DFT results

Pt3 Pu1 (No. 123) by HISS (remark: not the ground state) → calculated band gap 0.00 eV [measured: Pt3 Pu1 (AuCu3 type, Pm-3m): band gap = 0 eV (metallic, no gap)]